DFT results

LaCoPtSi2 (space group P4/nmm), on the lattice of LaIrPtSi2
functional: DFT-LDA
net spin moment: 0.08 μB/atom

Fe2PdPtTe8 (space group C2/m), +2% biaxial strain in the (001) plane
functional: PBEsol+SOC
net spin moment: 0.14 μB/atom

tetragonal Fe7Ga (space group I4/mmm, #139)
functional: TPSS
net spin moment: 2.08 μB/atom

tetragonal TiMn2Fe5 (space group I4/mmm, #139), +3% biaxial strain parallel to (001), zero out-of-plane strain
functional: r²SCAN
remark: doubtful
net spin moment: 2.45 μB/atom

tetragonal Hf3FeRh2 (space group P4/mmm, #123), under biaxial strain of +1.2% in the (001) plane
functional: MS-B86bl
remark: doubtful
net spin moment: 0.15 μB/atom

FeSb2O6 (space group P-31m), P-31m order with 33% unlike pairs
functional: HSE
net spin moment: 0.45 μB/atom

rhombohedral OsTlCl6 (space group R-3m, #166)
functional: r²SCAN
net spin moment: 0.00 μB/atom

orthorhombic Co3AgCu4 (space group Pmm2, #25), cell parameters taken from Pt3AgCu4
functional: r²SCAN
net spin moment: 0.72 μB/atom